Calculated properties

crystal  system  theory  remark  result
B replacing one Si atom near the interface of the Si₄O₅N₂/Si(001) stack after H addition  7.7 Å into the Si from interface 1  HISS  one site in one model; not checked against measurements  binding energy with respect to atomic H (positive = exothermic binding), q = -1 → -1 1.01 eV; BE relative to gas-phase atomic H (E_F − E_V = 0 in Si, positive = favorable binding) 2.66 eV; binding energy E_b with respect to a free H atom (E_F at Si mid-gap, E_b > 0 if bound) 1.96 eV; binding energy relative to an isolated H atom with the Fermi level at the Si conduction band minimum (positive = bound) 1.25 eV
C on O's site with added H near the interface of amorphous SiO2 on amorphous InGaZnO4  2.5 Å into the amorphous InGaZnO4 from interface 2  DFT (r2SCAN)  one site in one model; includes a wider rearrangement of the stack; its depth differs with its charge; not checked against measurements  binding energy with respect to atomic H (positive = exothermic binding), q = +1 → +1 3.90 eV; binding energy with respect to atomic H (positive = exothermic binding), q = 0 → 0 3.27 eV; binding energy with respect to atomic H (positive = exothermic binding), q = -1 → -1 4.20 eV
B on C's site with added H near the interface of SiO2 on the polar faces of 4H-SiC  3.8 Å into the 4H-SiC from interface 1, the Si face, (0001), of 4H-SiC against SiO2  hybrid DFT (HSE06)  one site in one model; not checked against measurements  binding energy with respect to atomic H (positive = exothermic binding), q = 0 → 0 2.72 eV; binding energy with respect to atomic H (positive = exothermic binding), q = -1 → -1 -0.07 eV; binding energy of H relative to the gas-phase atom (Fermi energy at the valence-band maximum of 4H-SiC, positive if favourable) 2.72 eV; energy released on binding a free H atom with the Fermi level in the middle of the 4H-SiC band gap 1.78 eV
N replacing one Si atom near the interface of the HfO₂/Si(001) stack after H addition  2.1 Å into the Si from interface 1, the upper (001) face of Si against HfO2  DFT (r2SCAN)  one site in one model; its depth differs with its charge; not checked against measurements  binding energy with respect to atomic H (positive = exothermic binding), q = +1 → +1 2.57 eV
germanium on the gallium site with added hydrogen near the interface of a-HfO₂ on a-InGaZnO₄  2.9 Å into the amorphous InGaZnO4 from interface 1  hybrid DFT (HSE06)  one site in one model; includes a wider rearrangement of the stack; not checked against measurements  binding energy with respect to atomic H (positive = exothermic binding), q = +1 → +1 2.07 eV
an N vacancy with added H near the interface of Al2O3 on GaN(0001)  6.2 Å into the GaN from interface 2, the N face, (000-1), of GaN against Al2O3  DFT (r2SCAN)  one site in one model; not checked against measurements  binding energy with respect to atomic H (positive = exothermic binding), q = +1 → +1 1.41 eV; binding energy with respect to atomic H (positive = exothermic binding), q = 0 → 0 2.34 eV; energy gain on capture of a neutral H atom from vacuum (Fermi level at the GaN conduction-band minimum, positive if exothermic) 2.34 eV
N on O's site with added H near the interface of amorphous HfO2 on amorphous InGa3Zn2O8  0.6 Å into the amorphous InGa3Zn2O8 from interface 1  DFT (r2SCAN)  one site in one model; includes a wider rearrangement of the stack; not checked against measurements  detachment energy of hydrogen as a free atom when the Fermi level lies at the conduction band edge of amorphous InGa₃Zn₂O₈ 4.13 eV
oxygen vacancy with added hydrogen near the interface between SiO₂ and (001) silicon  0.5 Å into the amorphous SiO2 from interface 1  hybrid DFT (HSE06)  one site in one model; the passivant doesn't stay bonded at the defect; its rebonding leaves an atom further out short of a bond; not checked against measurements  binding energy with respect to atomic H (positive = exothermic binding), q = +2 → +2 1.26 eV
Ge vacancy with added H near the interface of pseudomorphic Si0.5Ge0.5 on Si(001)  3.5 Å into the Si0.5Ge0.5 from interface 1  HISS  one site in one model; a nearby site is lower; a lower state of another sort isn't counted; not checked against measurements  binding energy with respect to atomic H (positive = exothermic binding), q = 0 → 0 3.13 eV; E_b vs. free H atom (E_F = E_V of Si₀.₅Ge₀.₅, positive when bound) 3.13 eV
V_O + H near the interface of m-HfO₂(001) on amorphous SiO₂  0.8 Å into the monoclinic HfO2 from interface 2  hybrid DFT (HSE06)  one site in one model; the defect moves or rebonds away from this site; the passivant doesn't stay bonded at the defect; includes a wider rearrangement of the stack; not checked against measurements  binding energy with respect to atomic H (positive = exothermic binding), q = +2 → +2 1.37 eV
tungsten on the zinc site with added hydrogen near the interface of a-HfO₂ on a-InGaZn₄O₇  0.3 Å into the amorphous HfO2 from interface 1  hybrid DFT (HSE06)  one site in one model; includes a wider rearrangement of the stack; the passivant doesn't stay bonded at the defect; not checked against measurements  binding energy with respect to atomic H (positive = exothermic binding), q = +4 → +4 2.05 eV; H binding energy with E_F at the valence band edge of a-InGaZn₄O₇ (free-atom reference, positive = bound) 4.84 eV; binding energy of H relative to a free H atom (positive if bound), Fermi level at midgap of amorphous InGaZn₄O₇ 3.61 eV; detachment energy of hydrogen as a free atom when the Fermi level lies at the conduction band edge of amorphous InGaZn₄O₇ 2.37 eV
Si vacancy containing added H near the interface of Si₃N₄ with the (001) face of Si  1.2 Å into the Si from interface 1  HISS  one site in one model; the defect moves or rebonds away from this site; includes a wider rearrangement of the stack; the passivant doesn't stay bonded at the defect; its rebonding leaves an atom further out short of a bond; its depth differs with its charge; not checked against measurements  binding energy with respect to atomic H (positive = exothermic binding), q = +1 → +1 4.18 eV
N on Si's site with added H near the interface of SiO2 on Si0.75Ge0.25(001) strained to Si  3.8 Å into the Si0.75Ge0.25 from interface 1  DFT (r2SCAN)  one site in one model; the passivant doesn't stay bonded at the defect; not checked against measurements  binding energy with respect to atomic H (positive = exothermic binding), q = 0 → 0 2.92 eV; E_b vs. free H atom (E_F = E_V of Si₀.₇₅Ge₀.₂₅, positive when bound) 2.92 eV; H binding energy E_b (free-atom reference, positive if bound, E_F at Si₀.₇₅Ge₀.₂₅ midgap) 2.84 eV; energy gain on capture of a neutral H atom from vacuum (Fermi level at the Si₀.₇₅Ge₀.₂₅ conduction-band minimum, positive if exothermic) 2.55 eV